Calculations on one additional F atom incorporated in an amorphous Ta$_{50}$N$_{32}$O$_{18}$ matrix (in one cell, at the highest saddle of the easiest endless path, with nearby atoms Ta 1.99, Ta 2.12, N 2.28 Å away) with r2SCAN meta-GGA (remark: a learned potential made the glass) yield an imaginary vibrational frequency of F in the fixed host (lowest of three modes) of 171 cm⁻¹, a vibrational frequency of F in the fixed host (middle of three modes) of 374 cm⁻¹ and a vibrational frequency of F in the fixed host (highest of three modes) of 603 cm⁻¹.